First-principles data

formula; symmetry; functional; nearest-neighbour Al–Al distance [Å]; shortest Ba–Al bond length [Å]
Al3Ba; Pmma, No. 51; r2SCAN meta-GGA; 2.72; 3.44